Calculated properties

Calculations on KBa2BiO5 [Immm] with hybrid DFT (HSE06) yield a theoretical widest DOS gap near the Fermi level E_F of 3.075 eV and a theoretical HOMO-LUMO energy gap ΔE_HL of 3.075 eV.
Calculations on neutral Zr on the Hf site in HfZr3O8 [I-42m, No. 121] (48-atom cell) with HLE16 yield a theoretical widest DOS gap near the Fermi level E_F of 4.156 eV and a theoretical HOMO-LUMO energy gap ΔE_HL of 4.156 eV.